Crystal; Space group; System; Functional; Remark; ¹⁴N isotropic hyperfine coupling constant [MHz]; Axial part b of the ¹⁴N hyperfine interaction (A∥ = a_iso + 2b) [MHz]
wurtzite AlN; P63mc; Na on Al's site, charge +2, spin 1, about C3v symmetry, nucleus: N with 3 Al at 1.89 to 1.92 Å and 1 Na at 2.21 Å, with the most spin, mean of 3 alike; r2SCAN on HSE06 geometries; "the ground state is unsure; may be spin-contaminated; in a test radical the isotropic part was over 25% off the all-electron value"; 20.7; 17.5